Calculated properties

## amorphous indium-gallium oxide (1:5 In:Ga), Ga atom (bonded to 4 O; 3.77 Å from the defect) at interstitial H (charge -1; as H on metal; nearest metals In at 1.8 Å, Ga at 2.5 Å, Ga at 2.7 Å, Ga at 2.9 Å and Ga at 3.0 Å)
r2SCAN results
remark: not checked against measurements; a learned potential made the glass; usually not the lowest form at this charge; without the cell's charged background, about 0.2 eV higher per unit of positive charge; with the core hole its sign may differ
Ga 1s XPS binding energy shift (initial-state approximation) referenced to the mean of all Ga sites in the defect-free film: 0.07 eV
ΔEB(Ga 1s, initial state) with respect to the same site in the defect-free cell: -0.02 eV

## amorphous Ga-Zn oxide (Ga:Zn = 2:1), Ga atom (bonded to 4 O; 2.64 Å from the defect) at interstitial H (charge +1; as a hydroxyl; nearest metals Ga at 2.4 Å, Ga at 2.4 Å, Ga at 2.6 Å, Ga at 2.9 Å and Ga at 2.9 Å)
r2SCAN results
remark: not checked against measurements; a learned potential made the glass; includes a lasting rearrangement of the glass; without the cell's charged background, about 0.2 eV higher per unit of positive charge; with the core hole its sign may differ
Ga 1s XPS binding energy shift (initial-state approximation) referenced to the mean of all Ga sites in the defect-free film: -0.01 eV
ΔEB(Ga 1s, initial state) with respect to the same site in the defect-free cell: -0.17 eV

## amorphous indium gallium zinc oxide with an atomic ratio of In:Ga:Zn = 3:1:1, Ga atom (bonded to 5 O; 2.69 Å from the defect) at interstitial H (charge +1; as a hydroxyl; nearest metals In at 2.6 Å, Ga at 2.7 Å, In at 2.7 Å, In at 2.8 Å and In at 2.8 Å)
r2SCAN results
remark: not checked against measurements; a learned potential made the glass; without the cell's charged background, about 0.2 eV higher per unit of positive charge; with the core hole its sign may differ
Ga 1s XPS binding energy shift (initial-state approximation) referenced to the mean of all Ga sites in the defect-free film: 0.22 eV
ΔEB(Ga 1s, initial state) with respect to the same site in the defect-free cell: 0.06 eV

## amorphous indium-gallium oxide (1:1 In:Ga), Ga atom (bonded to 4 O; 3.25 Å from the defect) at interstitial H (charge -1; as a hydroxyl; nearest metals In at 2.4 Å, Ga at 2.4 Å, Ga at 2.5 Å, Ga at 2.8 Å and Ga at 3.1 Å)
r2SCAN results
remark: not checked against measurements; a learned potential made the glass; it may ionize in a larger cell; metals trap two of the electrons, and in HSE06 such forms are almost never as stable as charge +1; without the cell's charged background, about 0.2 eV higher per unit of positive charge; with the core hole its sign may differ
Ga 1s XPS binding energy shift (initial-state approximation) referenced to the mean of all Ga sites in the defect-free film: 0.28 eV
ΔEB(Ga 1s, initial state) with respect to the same site in the defect-free cell: -0.31 eV

## amorphous indium gallium zinc oxide with an atomic ratio of In:Ga:Zn = 1:4:1, Ga atom (bonded to 5 O; to 6 O without the defect; 3.79 Å from the defect) at an O vacancy holding one H (charge +1; as H on metal; the missing O was bonded to 1 In, 1 Ga and 1 Zn; nearest metals Ga at 1.9 Å, In at 2.2 Å, Zn at 2.2 Å, Ga at 3.4 Å and Ga at 3.6 Å)
r2SCAN results
remark: not checked against measurements; a learned potential made the glass; without the cell's charged background, about 0.2 eV higher per unit of positive charge; with the core hole its sign may differ
Ga 1s XPS binding energy shift (initial-state approximation) referenced to the mean of all Ga sites in the defect-free film: 0.49 eV
ΔEB(Ga 1s, initial state) with respect to the same site in the defect-free cell: 0.17 eV

## amorphous In-Ga-Zn oxide (In:Ga:Zn = 2:1:3), Ga atom (neighbours O at 1.87, 1.93, 1.95, 1.96 and 1.98 Å; nearest metal Zn at 2.87 Å), defect-free, quenched sample 3
r2SCAN results
remark: not checked against measurements; a learned potential made the glass
Ga 1s XPS binding energy shift (initial-state approximation) referenced to the mean of all Ga sites in the defect-free film: -0.17 eV

## amorphous gallium-zinc oxide (5:1 Ga:Zn), Ga atom (bonded to 4 O and 1 H; to 5 O without the defect; 2.02 Å from the defect) at an O vacancy holding one H (charge +1; as H on metal; the missing O was bonded to 3 Ga; nearest metals Ga at 1.9 Å, Ga at 2.0 Å, Ga at 2.1 Å, Ga at 3.0 Å and Ga at 3.5 Å)
r2SCAN results
remark: not checked against measurements; a learned potential made the glass; without the cell's charged background, about 0.2 eV higher per unit of positive charge; with the core hole its sign may differ
Ga 1s XPS binding energy shift (initial-state approximation) referenced to the mean of all Ga sites in the defect-free film: 0.63 eV
ΔEB(Ga 1s, initial state) with respect to the same site in the defect-free cell: 0.58 eV

## amorphous indium gallium zinc oxide with an atomic ratio of In:Ga:Zn = 2:3:1, Ga atom (bonded to 4 O; 2.31 Å from the defect) at an O vacancy with one H 5.5 Å away (charge +1; as H on metal; the missing O was bonded to 1 In and 2 Ga; the metals nearest to the vacant site are Ga at 1.8 Å, Ga at 2.1 Å, In at 2.3 Å, Ga at 2.8 Å and Ga at 3.3 Å)
r2SCAN results
remark: not checked against measurements; a learned potential made the glass; without the cell's charged background, about 0.2 eV higher per unit of positive charge; with the core hole its sign may differ
Ga 1s XPS binding energy shift (initial-state approximation) referenced to the mean of all Ga sites in the defect-free film: 0.33 eV
ΔEB(Ga 1s, initial state) with respect to the same site in the defect-free cell: 0.03 eV

## amorphous gallium-zinc oxide (1:1 Ga:Zn), Ga atom (bonded to 4 O; 3.46 Å from the defect) at an O vacancy holding one H (charge +1; as H on metal; the missing O was bonded to 1 Ga and 3 Zn; nearest metals Zn at 1.7 Å, Zn at 2.0 Å, Ga at 2.1 Å, Zn at 2.9 Å and Ga at 3.4 Å)
r2SCAN results
remark: not checked against measurements; a learned potential made the glass; without the cell's charged background, about 0.2 eV higher per unit of positive charge; with the core hole its sign may differ
Ga 1s XPS binding energy shift (initial-state approximation) referenced to the mean of all Ga sites in the defect-free film: 0.23 eV
ΔEB(Ga 1s, initial state) with respect to the same site in the defect-free cell: 0.09 eV

## amorphous indium gallium zinc oxide with an atomic ratio of In:Ga:Zn = 4:1:1, Ga atom (bonded to 4 O; 3.19 Å from the defect) at interstitial H (charge -1; as H on metal; nearest metals In at 1.8 Å, Zn at 2.0 Å, In at 2.6 Å, Ga at 3.0 Å and Ga at 3.2 Å)
r2SCAN results
remark: not checked against measurements; a learned potential made the glass; usually not the lowest form at this charge; without the cell's charged background, about 0.2 eV higher per unit of positive charge; with the core hole its sign may differ
Ga 1s XPS binding energy shift (initial-state approximation) referenced to the mean of all Ga sites in the defect-free film: -0.03 eV
ΔEB(Ga 1s, initial state) with respect to the same site in the defect-free cell: 0.10 eV

## amorphous indium-gallium oxide (1:2 In:Ga), Ga atom (bonded to 4 O; to 5 O without the defect; 2.23 Å from the defect) at an O vacancy holding one H (charge -1; as H on metal; the missing O was bonded to 1 In and 3 Ga; nearest metals Ga at 1.7 Å, Ga at 1.9 Å, Ga at 2.2 Å, In at 2.5 Å and Ga at 3.4 Å)
r2SCAN results
remark: not checked against measurements; a learned potential made the glass; it may ionize in a larger cell; metals trap two of the electrons, and in HSE06 such forms are almost never as stable as charge +1; without the cell's charged background, about 0.2 eV higher per unit of positive charge; with the core hole its sign may differ
Ga 1s XPS binding energy shift (initial-state approximation) referenced to the mean of all Ga sites in the defect-free film: 0.19 eV
ΔEB(Ga 1s, initial state) with respect to the same site in the defect-free cell: 0.24 eV

## amorphous indium gallium zinc oxide with an atomic ratio of In:Ga:Zn = 3:2:1, Ga atom (bonded to 4 O; 3.43 Å from the defect) at interstitial H (charge -1; as a hydroxyl; nearest metals Ga at 2.5 Å, In at 2.6 Å, Zn at 2.6 Å, Zn at 3.0 Å and In at 3.1 Å)
r2SCAN results
remark: not checked against measurements; a learned potential made the glass; it may ionize in a larger cell; metals trap two of the electrons, and in HSE06 such forms are almost never as stable as charge +1; includes a lasting rearrangement of the glass; without the cell's charged background, about 0.2 eV higher per unit of positive charge; with the core hole its sign may differ
Ga 1s XPS binding energy shift (initial-state approximation) referenced to the mean of all Ga sites in the defect-free film: -0.21 eV
ΔEB(Ga 1s, initial state) with respect to the same site in the defect-free cell: -0.24 eV

## amorphous InGaZnO₄, Ga atom (with a share of the trapped electrons; neighbours O at 1.86, 1.91 and 1.95 Å; nearest metal Ga at 2.54 Å; 1.65 Å from the defect) at an O vacancy holding one H (charge -1; as H on metal; the missing O was bonded to 1 In and 2 Ga; nearest metals Ga at 1.7 Å, Ga at 1.8 Å, In at 2.4 Å, Zn at 2.8 Å and Zn at 3.2 Å)
r2SCAN results
remark: not checked against measurements; a learned potential made the glass; metals trap two of the electrons, and in HSE06 such forms are almost never as stable as charge +1; without the cell's charged background, about 0.2 eV higher per unit of positive charge; with the core hole its sign may differ
Ga 1s XPS binding energy shift (initial-state approximation) referenced to the mean of all Ga sites in the defect-free film: -0.28 eV
ΔEB(Ga 1s, initial state) with respect to the same site in the defect-free cell: 0.16 eV

## amorphous In-Ga-Zn oxide (In:Ga:Zn = 1:3:6), Ga atom (bonded to 4 O; 3.30 Å from the defect) at an O vacancy holding one H (charge +1; as H on metal; the missing O was bonded to 1 Ga and 3 Zn; nearest metals Ga at 1.8 Å, Zn at 2.0 Å, Zn at 2.3 Å, Zn at 2.8 Å and Ga at 3.4 Å)
r2SCAN results
remark: not checked against measurements; a learned potential made the glass; without the cell's charged background, about 0.2 eV higher per unit of positive charge; with the core hole its sign may differ
Ga 1s XPS binding energy shift (initial-state approximation) referenced to the mean of all Ga sites in the defect-free film: 0.07 eV
ΔEB(Ga 1s, initial state) with respect to the same site in the defect-free cell: -0.04 eV

## amorphous In-Ga-Zn oxide (In:Ga:Zn = 1:3:2), Ga atom (bonded to 4 O; 3.85 Å from the defect) at an O vacancy (charge 0; the missing O was bonded to 2 In and 2 Zn; nearest metals Zn at 1.4 Å, In at 1.8 Å, Zn at 2.3 Å, In at 3.1 Å and Zn at 3.2 Å)
r2SCAN results
remark: not checked against measurements; a learned potential made the glass; with the core hole its sign may differ
Ga 1s XPS binding energy shift (initial-state approximation) referenced to the mean of all Ga sites in the defect-free film: 0.20 eV
ΔEB(Ga 1s, initial state) with respect to the same site in the defect-free cell: 0.10 eV

## amorphous In-Ga oxide (In:Ga = 2:1), Ga atom (bonded to 5 O; 3.62 Å from the defect) at interstitial H (charge -1; as H on metal; nearest metals Ga at 1.6 Å, In at 2.5 Å, In at 2.8 Å, In at 3.0 Å and Ga at 3.2 Å)
r2SCAN results
remark: not checked against measurements; a learned potential made the glass; usually not the lowest form at this charge; without the cell's charged background, about 0.2 eV higher per unit of positive charge; with the core hole its sign may differ
Ga 1s XPS binding energy shift (initial-state approximation) referenced to the mean of all Ga sites in the defect-free film: -0.39 eV
ΔEB(Ga 1s, initial state) with respect to the same site in the defect-free cell: -0.07 eV

## amorphous indium gallium zinc oxide with an atomic ratio of In:Ga:Zn = 10:1:1, Ga atom (neighbours O at 1.80, 1.83 and 1.86 Å; H at 1.59 Å; nearest metal Ga at 3.03 Å; 1.59 Å from the defect) at an O vacancy holding two H (charge 0; as two H on metals; the missing O was bonded to 2 Ga and 1 Zn; nearest metals Ga at 1.6 Å, Ga at 2.1 Å, Zn at 2.1 Å, Ga at 3.2 Å and In at 3.5 Å)
r2SCAN results
remark: not checked against measurements; a learned potential made the glass; includes a lasting rearrangement of the glass; with the core hole its sign may differ
Ga 1s XPS binding energy shift (initial-state approximation) referenced to the mean of all Ga sites in the defect-free film: -0.04 eV
ΔEB(Ga 1s, initial state) with respect to the same site in the defect-free cell: 0.04 eV

## amorphous indium gallium zinc oxide with an atomic ratio of In:Ga:Zn = 5:1:3, Ga atom (with a share of the trapped electrons; neighbours O at 1.95, 1.98, 2.05 and 2.15 Å; nearest metal Zn at 2.75 Å; 1.56 Å from the defect) at an O vacancy with one H 3.0 Å away (charge -1; as H on metal; the missing O was bonded to 1 Ga and 2 Zn; the metals nearest to the vacant site are Ga at 1.6 Å, Zn at 1.7 Å, Zn at 2.0 Å, Zn at 3.0 Å and Zn at 3.2 Å)
r2SCAN results
remark: not checked against measurements; a learned potential made the glass; it may ionize in a larger cell; metals trap two of the electrons, and in HSE06 such forms are almost never as stable as charge +1; without the cell's charged background, about 0.2 eV higher per unit of positive charge; with the core hole its sign may differ
Ga 1s XPS binding energy shift (initial-state approximation) referenced to the mean of all Ga sites in the defect-free film: 0.42 eV
ΔEB(Ga 1s, initial state) with respect to the same site in the defect-free cell: 0.19 eV

## amorphous In-Ga-Zn oxide (In:Ga:Zn = 1:2:1), Ga atom (bonded to 4 O; 3.11 Å from the defect) at interstitial H (charge -1; as a hydroxyl; nearest metals Zn at 2.3 Å, Zn at 2.4 Å, Ga at 2.6 Å, Zn at 2.8 Å and Ga at 3.1 Å)
r2SCAN results
remark: not checked against measurements; a learned potential made the glass; metals trap two of the electrons, and in HSE06 such forms are almost never as stable as charge +1; without the cell's charged background, about 0.2 eV higher per unit of positive charge; with the core hole its sign may differ
Ga 1s XPS binding energy shift (initial-state approximation) referenced to the mean of all Ga sites in the defect-free film: -0.27 eV
ΔEB(Ga 1s, initial state) with respect to the same site in the defect-free cell: -0.06 eV

## amorphous In-Ga-Zn oxide (In:Ga:Zn = 1:1:4), Ga atom (bonded to 4 O; 3.97 Å from the defect) (the higher in shift of 2 such) at an O vacancy with one H 4.2 Å away (charge -1; as H on metal; the missing O was bonded to 4 Zn; the metals nearest to the vacant site are Zn at 1.5 Å, Zn at 1.7 Å, In at 2.1 Å, Zn at 2.7 Å and Zn at 3.3 Å)
r2SCAN results
remark: not checked against measurements; a learned potential made the glass; it may ionize in a larger cell; metals trap two of the electrons, and in HSE06 such forms are almost never as stable as charge +1; without the cell's charged background, about 0.2 eV higher per unit of positive charge; with the core hole its sign may differ
Ga 1s XPS binding energy shift (initial-state approximation) referenced to the mean of all Ga sites in the defect-free film: -0.02 eV
ΔEB(Ga 1s, initial state) with respect to the same site in the defect-free cell: -0.20 eV

## amorphous Ga2O3, Ga atom (bonded to 4 O; 3.00 Å from the defect) at an O vacancy holding one H (charge -1; as H on metal; the missing O was bonded to 3 Ga; nearest metals Ga at 1.7 Å, Ga at 1.9 Å, Ga at 2.1 Å, Ga at 3.1 Å and Ga at 3.3 Å)
r2SCAN results
remark: not checked against measurements; a learned potential made the glass; metals trap two of the electrons; includes a lasting rearrangement of the glass; without the cell's charged background, about 0.2 eV higher per unit of positive charge; with the core hole its sign may differ
Ga 1s XPS binding energy shift (initial-state approximation) referenced to the mean of all Ga sites in the defect-free film: 0.20 eV
ΔEB(Ga 1s, initial state) with respect to the same site in the defect-free cell: -0.01 eV